First-principles data

At the ωB97M-V//ωB97X-D3(BJ) level, the gas-phase dissociation PdMe2(PMe3)⁺ (rearranged) → PdMe(PMe3) + CH3⁺ (remark: not checked against measurements) shows a dissociation energy at 0 K of 6.21 eV.
At the ωB97M-V//ωB97X-D3(BJ) level, the gas-phase dissociation SnCl3(hfac)⁺ → SnCl2(hfac) + Cl⁺ (hfac: hexafluoroacetylacetonato) (remark: not checked against measurements) shows a dissociation energy at 0 K of 6.50 eV.
At the ωB97M-V//ωB97X-D3(BJ) level, the gas-phase dissociation NEtMe2⁺ → NMe2⁺ (rearranged) + C2H5 (parent molecule: ethyldimethylamine) (remark: not checked against measurements) shows a dissociation energy at 0 K of 1.41 eV.
At the ωB97M-V//ωB97X-D3(BJ) level, the gas-phase dissociation BMe2(CH2Ph)⁺ → BMe(CH2Ph)⁺ (rearranged) + CH3 (remark: not checked against measurements) shows a dissociation energy at 0 K of 1.81 eV.